DFT results

At the HSE06 hybrid DFT level, Ca2BeMnO5 (space group #36) shows a sizes of the largest moments within atomic spheres (Mn) of 2.62 μB.
According to HSE06 hybrid DFT, La2IBr2 (space group #12) has a sizes of the largest moments within atomic spheres (La) of 0.11 μB.
At the HSE06 hybrid DFT level, Tl2MnCl5 (space group Cm) shows a sizes of the largest moments within atomic spheres (Mn) of 3.68 μB.
At the HSE06 hybrid DFT level, SrGa3(BO3)4 (space group #155) shows a sizes of the largest moments within atomic spheres (O) of 0.11 μB.